When Si doped with 4×10¹⁴ cm⁻³ Ga under +0.4% strain is calculated with VASP (r2SCAN), the binding energy E_b is 42.0 meV and the rms radius r_rms is 2.57 nm. When magnesium-doped GaP (dopant concentration 2×10¹⁶/cm³, strain +0.3%) is calculated with VASP (r2SCAN), the binding energy E_b is 47.8 meV, the rms radius r_rms is 2.41 nm and the freeze-out temp. is 126 K.